Task: estimate the MS-B86bl result for Cd substituting for Au (9-fold site) in SrAu4Zn6 (P-6m2) (8.33% Cd).
Answer: N(E) within ~0.4 eV of E_F 0.357 states/eV per atom

Task: estimate the DFT (PBEsol) result for CsRb2K2LiBi2 (R-3m).
Answer: formation enthalpy -0.40 eV atom⁻¹

Task: estimate the PET-OMAD-S (machine-learned potential) result for Br substituting for S (site 1 of 7) in Nb2Mo2S7Se (P3m1) (1 in 21) (remark: doubtful: it includes the strain energy of another functional's geometry).
Answer: substitutional energy -0.29 eV

Task: estimate the DFT (PBEsol) result for tetragonal GaCuDy2 (P4/mmm) (remark: not the ground state).
Answer: cell length a 3.452 angstrom, cell parameter along the c axis 7.056 angstrom, D_calc 9.052 g/cm³, ⟨d_NN⟩ 2.992 angstrom and shortest nearest-neighbor distance 2.972 angstrom

Task: estimate the hybrid DFT (HSE06) result for tetragonal Sc5Sb4S (1 1 0) (I4/mmm) (11.4 Å film) (remark: doubtful: it includes the strain energy of another functional's geometry).
Answer: surface energy 0.46 J m⁻²

Q: What does AM05 give for S substituting for Sb in Na4Ag2PSb (Amm2) (1 in 4) (remark: doubtful: it includes the strain energy of another functional's geometry)?
A: The substitutional energy is -0.39 eV.

Q: What does r2SCAN0 give for monoclinic PtBr2I2 (C2/m)?
A: The calculated maximum bandgap in the neighbourhood of the Fermi energy is 1.658 eV and the calculated gap between the highest occupied and lowest unoccupied levels is 1.658 eV.

Q: What does DFT (r2SCAN) give for orthorhombic Cd2MgS2Se (1 0 0) (Imm2) (10.4 Å film)?
A: The EA is 3.95 eV.

Task: estimate the DFT (r2SCAN) result for I substituting for Te (site 3 of 3) in Sc5GeTe5 (P-1) (1 in 15).
Answer: substitutional energy 0.46 eV

Q: What does hybrid DFT (HSE06) give for tetragonal IrSrBN (1 0 0) (P4/nmm) (13.1 Å film)?
A: The N(E) within ~0.2 eV of E_F is 0.236 states/eV per atom.

Task: estimate the PBEsol+DMFT result for monoclinic FeMgF4 (C2/c).
Answer: maximum dynamically screened moment of a d shell in the paramagnetic state 3.928 μ_B and largest unscreened (instantaneous) d-shell local moment 3.937 μ_B

Task: estimate the vdW-DF result for ilmenite-type sodium manganese trichloride.
Answer: highest spin magnetic moment among all atomic sites 4.495 μ_B

Task: estimate the DFT (PBEsol) result for Li6CuB4O10 (P1).
Answer: calculated maximum bandgap in the neighbourhood of the Fermi energy 2.529 eV and calculated gap between the highest occupied and lowest unoccupied levels 0.956 eV

Q: What does hybrid DFT (HSE06) give for Mg substituting for Zn in Y4Au3Zn (P4/mmm) (1 in 4)?
A: The N(E) within ~0.4 eV of E_F is 0.493 states/eV per atom.

Task: estimate the PBEsol+SOC result for tetragonal PrSF (1 0 0) (P4/nmm) (3.9 Å film).
Answer: E_vac − E_F 4.70 eV

Q: What does DFT (PBEsol) give for the neutral Se vacancy (next to 1 Cd and 3 Hg) in monoclinic HgCdSSe (Cm) (32-atom cell, from the pure elements)?
A: The energy of formation is 1.69 eV.